First-principles data

- orthorhombic Mg3SSe2 (Immm, #71): DFT (PBEsol) (remark: doubtful) electron band mass 0.30 m_e